Computed values

r2SCAN run on Y2Hf3Si4 (space group P21/c) finished: Y-site Vzz = 3.98 ×10²¹ V/m², asymmetry parameter η of the Y EFG tensor = 0.64